Calculated properties

Compound, Case, Method, Remark, Result
interstitial B at the Σ7 (321)[-111] symmetric tilt grain boundary in bcc W, "one B atom per 0.38 nm² of boundary, pulled along its normal at 0 K with the lateral lattice held, 60-site bicrystal 5.5 Å across at its narrowest with boundaries 13 Å apart", RPBE, not checked against measurements, change in ideal tensile strength relative to the clean grain boundary 17.0 %
O⁺ fragment ion production via e⁻ + TeOBr2 → TeBr2 + O⁺ + 2e⁻ in the gas phase, -, CCSD(T)//ωB97X-D3(BJ), not checked against measurements, thermochemical threshold E_th(0 K) 17.13 eV
gas-phase dissociative electron attachment e⁻ + HfMeF → HfMe⁻ + F, -, r2SCAN-D4//ωB97X-D3(BJ), not checked against measurements; the spin-orbit correction may lower a closed shell slightly too much, thermochemical threshold E_th(0 K) 6.65 eV
second transition state in the aqueous oxidation of the Si-As bond of SiH2(OH)-AsH2 (a cluster model of arsenic-doped silicon) by H2O2, "3 further explicit waters, etchant at 1 mol/L, multistep oxidation; at this point: As-O forms, Si-As breaks, O-O breaks and 2 H transfers", ωB97M-V/SMD//B3LYP-D4, -, Si-As WBO (bond to leaving group) 0.65; IAO net charge q(Si) of the central atom 1.10 e; IAO charge on the leaving As -0.26 e
"InGaZnO4 (amorphous, quench rate = 270 K/ps)", "O atom (bonded to 2 In, 1 Ga and 1 Zn; 3.52 Å from the defect) at interstitial H (charge -1; as H on metal; nearest metals In at 1.8 Å, Zn at 2.1 Å, In at 2.8 Å, Ga at 3.1 Å and Zn at 3.3 Å)", DFT (r2SCAN), "not checked against measurements; a learned potential made the glass; usually not the lowest form at this charge; includes a lasting rearrangement of the glass; without the cell's charged background, about 0.2 eV higher per unit of positive charge; with the core hole its sign may differ", O 1s XPS binding energy shift (initial-state approximation) referenced to the mean of all O sites in the defect-free film 0.18 eV; defect-induced initial-state shift in the O 1s binding energy of the same atom -0.02 eV
anatase-phase TiO2 with 2 Zn substituted for Ti and 2 O atoms removed in a cell of 8 formula units, "most stable of the configurations tested, unstressed, P21 space group, axes in the ideal anatase setting with a ≤ b", DFT (LDA), the same calculation in PBEsol on the r2SCAN+rVV10 structure missed its lab check; the anatase cell is probably only metastable; the anatase cell is partly reconstructed, optical dielectric constant along the a axis 5.52; b-axis optical permittivity 5.67; optical-frequency dielectric constant for E ∥ c 5.92
N2H4(ads) → NH2NH(ads) + H(ads) on Mo(110) at a NH precoverage of 7.1 nm⁻², slab area 1.12 × 10⁻¹⁴ cm² per cell, harmonic transition-state theory on RPBE//rev-vdW-DF2, "the layer has a lower arrangement that the search missed; the layer rearranges into a higher form than its reference, and a lower one may exist; the search may have missed a lower arrangement of the layer", log10 k_fwd (s⁻¹) at 200 °C 6.5; log10 k_fwd (s⁻¹) at 300 °C 7.7; log10 k_fwd (s⁻¹) at 400 °C 8.5
"SiO2 (amorphous, dried, strained and exposed Si, free OH: 1.4/nm²)", "surface O atom (bonded to Si, and to Si of the adsorbate; 0.8 Å below the adsorbate-free surface's top heavy atom) beside reacted SiH2I2 (split into HI2Si (on O) and H (on Si)), adsorption density 0.69 nm⁻²", r2SCAN ΔSCF on r2SCAN+rVV10 geometries, "its lab check passed, but had no case like this; one small patch, and a learned potential made the glass; the surface is metastable, as it has a lower form; other products may be lower", "binding energy E_b of the oxygen 1s level with respect to the vacuum level of the surface without adsorbates (calibrated to one measured line) 537.84 eV; ΔE_B(O 1s) relative to the substrate line -0.33 eV; O 1s CLS in the initial-state approximation, relative to the substrate peak 0.04 eV; final-state component of the O 1s CLS (referenced to the substrate line) -0.37 eV"